First-principles data

According to r²SCAN, Ba2CaRuO6 (Fm-3m) has a mean atoms-in-molecules (AIM) charge on Ba of 1.60 e, a mean atoms-in-molecules (AIM) charge on Ca of 1.55 e, a mean atoms-in-molecules (AIM) charge on Ru of 2.27 e and a mean atoms-in-molecules (AIM) charge on O of -1.17 e.
At the r²SCAN level, NpPuN3 (C2/m) shows a mean atoms-in-molecules (AIM) charge on Np of 2.25 e, a mean atoms-in-molecules (AIM) charge on Pu of 2.00 e and a mean atoms-in-molecules (AIM) charge on N of -1.42 e.
At the r²SCAN level, Li4Ag3CaF12 (Im-3) shows a mean atoms-in-molecules (AIM) charge on Li of 0.91 e, a mean atoms-in-molecules (AIM) charge on Ag of 1.24 e, a mean atoms-in-molecules (AIM) charge on Ca of 1.74 e and a mean atoms-in-molecules (AIM) charge on F of -0.76 e.
According to r²SCAN, La2Pd6Sn (P-3m1) has a mean atoms-in-molecules (AIM) charge on La of 1.59 e, a mean atoms-in-molecules (AIM) charge on Pd of -0.59 e and a mean atoms-in-molecules (AIM) charge on Sn of 0.38 e.
At the r²SCAN level, MoPd5Au4 (P4/mmm) shows a mean atoms-in-molecules (AIM) charge on Mo of 0.78 e, a mean atoms-in-molecules (AIM) charge on Pd of -0.08 e and a mean atoms-in-molecules (AIM) charge on Au of -0.09 e.
According to r²SCAN, CaLaRhGe2 (C2/m) has a mean atoms-in-molecules (AIM) charge on Ca of 1.36 e, a mean atoms-in-molecules (AIM) charge on La of 1.54 e, a mean atoms-in-molecules (AIM) charge on Rh of -1.06 e and a mean atoms-in-molecules (AIM) charge on Ge of -0.92 e.
At the r²SCAN level, Pb2InGeS5 (Cmc21) shows a mean atoms-in-molecules (AIM) charge on Pb of 1.11 e, a mean atoms-in-molecules (AIM) charge on In of 1.36 e, a mean atoms-in-molecules (AIM) charge on Ge of 1.14 e and a mean atoms-in-molecules (AIM) charge on S of -0.95 e.
According to r²SCAN, Y4MnGa12 (Im-3m) has a mean atoms-in-molecules (AIM) charge on Y of 1.55 e, a mean atoms-in-molecules (AIM) charge on Mn of 0.22 e and a mean atoms-in-molecules (AIM) charge on Ga of -0.53 e.
At the r²SCAN+U+rVV10 level, Mg5MnI12 (C2/m) shows a mean atoms-in-molecules (AIM) charge on Mg of 1.68 e, a mean atoms-in-molecules (AIM) charge on Mn of 1.22 e and a mean atoms-in-molecules (AIM) charge on I of -0.80 e.
According to r²SCAN, LaYGe (I4/mmm) has a mean atoms-in-molecules (AIM) charge on La of 1.24 e, a mean atoms-in-molecules (AIM) charge on Y of 0.95 e and a mean atoms-in-molecules (AIM) charge on Ge of -2.19 e.
At the r²SCAN level, AgPdInO4 (Imma) shows a mean atoms-in-molecules (AIM) charge on Ag of 0.73 e, a mean atoms-in-molecules (AIM) charge on Pd of 1.45 e, a mean atoms-in-molecules (AIM) charge on In of 1.93 e and a mean atoms-in-molecules (AIM) charge on O of -1.03 e.
According to r²SCAN+U, Li3Fe2(PO4)3 (R-3) has a mean atoms-in-molecules (AIM) charge on Li of 0.91 e, a mean atoms-in-molecules (AIM) charge on Fe of 2.06 e, a mean atoms-in-molecules (AIM) charge on P of 3.89 e and a mean atoms-in-molecules (AIM) charge on O of -1.54 e.